{"formula": "aqueous Ge-O scission with H3PO4 as the etching species (Ge(OH)3-OGe(OH)3 cluster for GeO2)", "case": "4 additional explicit H₂O, etchant at 1 mol L⁻¹, associative reaction path", "xc": "ωB97M-V/SMD//B3LYP-D4", "remark": "this method missed its lab check", "electronic energy of the post-reaction complex with respect to the separated reactants [kJ mol⁻¹]": -65.9}